1. otherwise H-covered Si(001)-2×1, reaction SiH3* → SiH* + H2(g) (elimination from an adsorbed fragment; the group's H leaves with one of its own H atoms) at the two atoms of one dimer (Ge-SiH3 and Ge-H), 2.36 nm² cell: ωB97M-V//r2SCAN+rVV10 (remark: not checked against measurements; other bonds change too) activation energy of the reverse reaction starting from the adsorbed products 0.23 eV
2. normal Si-Si bond in the near-interface region of SiO2 on (001)-oriented Si (model 3), 1.6 Å into the Si from interface 1, total charge +1, reaction: Si-H-Si → Si-Si + H on a nearby anion: r2SCAN (remark: one path at one site in one model; the products have a lower arrangement; not checked against measurements) reverse barrier 0.72 eV, reaction energy (negative = exothermic) 0.70 eV
3. a-SiO2 surface, OH coverage 4.1 nm⁻², reaction O-H* + SiH2(NEt2)2 → O-SiH2(NEt2)* + HNEt2 (first ligand exchange), 1.45 nm² cell: r2SCAN+rVV10 (remark: this method missed its lab check on barriers; a higher saddle may lie on the way; one patch of a glass that a learned potential made; the by-product is still bonded) activation energy of the reverse reaction starting from the adsorbed products 0.17 eV
4. regular indium–oxygen bond near the interface of amorphous SiO2 deposited on amorphous InGaZnO4 (model 2), 0.2 Å into the amorphous SiO2 from interface 2, total charge 0, reaction: In-O + H2O → In-OH + H-O: r2SCAN (remark: one path at one site in one model; the bonds that change differ from those named; not checked against measurements) reverse barrier 0.53 eV